compound, symmetry, system, functional, remark, result
Mo4Zr3Hf3N6S8Br4F2, P1, P dopant on a S site (PS), "r2SCAN+rVV10, against HSE06's band edges", -, "min(E_T − E_V, E_C − E_T) for the deepest defect level 0.54 eV; E_C − E_D 1.63 eV; acceptor ionization energy 0.54 eV"
Be2SnSiAs4, Pc, interstitial H, "r2SCAN+rVV10, against HSE06's band edges", -, "min(E_T − E_V, E_C − E_T) for the deepest defect level 0.40 eV; E_C − E_D 0.61 eV; acceptor ionization energy 0.40 eV; H⁺ interstitial formation energy at the valence band edge 1.54 eV"
BiY3O3, C2/m, Cr dopant on an Y site (CrY), "r2SCAN, against HSE06's band edges", -, "min(E_T − E_V, E_C − E_T) for the deepest defect level 0.23 eV"
MgCu2SiSe3S, Cm, As dopant on a Se site (AsSe), "r2SCAN, against HSE06's band edges", -, "min(E_T − E_V, E_C − E_T) for the deepest defect level 0.73 eV; acceptor ionization energy 0.73 eV; classical carrier capture barrier ΔE_b 2.60 eV; acceptor-related emission peak energy 1.32 eV"
HgIn4Se3, Pmn21, interstitial H, a hydrogen-like model (on r2SCAN+rVV10's band mass), a hydrogen-like estimate, "min(E_T − E_V, E_C − E_T) for the deepest defect level 0.02 eV; acceptor ionization energy 0.02 eV"
Ge4SeS3, P-1, P dopant on a S site (PS), a hydrogen-like model (on r2SCAN+rVV10's band mass), a hydrogen-like estimate, "min(E_T − E_V, E_C − E_T) for the deepest defect level 0.04 eV; dopant acceptor ionization energy E_A − E_V 0.04 eV"
protoenstatite (MgSiO3), -, N dopant on an O site (NO), "r2SCAN, against HSE06's band edges", -, "min(E_T − E_V, E_C − E_T) for the deepest defect level 2.73 eV; peak emission energy E_em of the defect 2.54 eV; classical carrier capture barrier ΔE_b 1.19 eV"
Bi14O34S5, C2, H interstitial defect (H_i), "r2SCAN+rVV10, against HSE06's band edges", -, "min(E_T − E_V, E_C − E_T) for the deepest defect level 0.65 eV; acceptor ionization energy 0.65 eV; H⁺ interstitial formation energy at the valence band edge 0.30 eV"
Zn4Te3Se, P-43m, Li dopant on a Zn site (LiZn), a hydrogen-like model (on r2SCAN+rVV10's band mass), a hydrogen-like estimate, "min(E_T − E_V, E_C − E_T) for the deepest defect level 0.08 eV; dopant acceptor ionization energy E_A − E_V 0.08 eV"
CuIn2PSe2, I-4m2, interstitial H, a hydrogen-like model (on r2SCAN+rVV10's band mass), a hydrogen-like estimate, "min(E_T − E_V, E_C − E_T) for the deepest defect level 0.01 eV; E_C − E_D 0.01 eV"
Cu3PSe4, Pmn21, Si on P's site, a hydrogen-like model (on r2SCAN's band mass), a hydrogen-like estimate, "min(E_T − E_V, E_C − E_T) for the deepest defect level 0.04 eV; dopant acceptor ionization energy E_A − E_V 0.04 eV"
AlCuBr4, Pna2_1, Se dopant on a Br site (SeBr), "r2SCAN+rVV10, against HSE06's band edges", -, "min(E_T − E_V, E_C − E_T) for the deepest defect level 1.90 eV; acceptor ionization energy 1.90 eV; classical carrier capture barrier ΔE_b 2.49 eV"
R-Nb2O5, C2/m, Co interstitial defect (Co_i), "r2SCAN, against HSE06's band edges", -, "min(E_T − E_V, E_C − E_T) for the deepest defect level 1.51 eV"
BiTl3I6, P2_1/c, H interstitial defect (H_i), "r2SCAN+rVV10, against HSE06's band edges", -, "min(E_T − E_V, E_C − E_T) for the deepest defect level 1.48 eV; E_C − E_D 1.48 eV; acceptor ionization energy 1.49 eV"
AlZn2Cd2LiS6, P2_1, P dopant on a S site (PS), "r2SCAN+rVV10, against HSE06's band edges", -, "min(E_T − E_V, E_C − E_T) for the deepest defect level 1.23 eV; acceptor ionization energy 1.23 eV; classical carrier capture barrier ΔE_b 2.09 eV; acceptor-related emission peak energy 1.77 eV"
Mg2SeS, Pmc21, Li on Mg's site, "r2SCAN, against HSE06's band edges", -, "min(E_T − E_V, E_C − E_T) for the deepest defect level 1.38 eV; dopant acceptor ionization energy E_A − E_V 1.38 eV"